Calculated properties

Compound; Symmetry; System; Method; Theoretical band gap [eV]
tetragonal zirconium oxysulfide; P4/nmm; +1.5% biaxial strain in the (001) plane, other dimensions held; GW (G₀W₀@PBE); 1.78
rhombohedral ordered MnPS1.5Se1.5; R3; -; DFT-HSE06; 2.59
orthorhombic Zr2GaAuO6; Pmm2; -; HSE06@PBE; 1.71
hexagonal CrWS4; P-6m2; -; DFT-HSE06; 0.45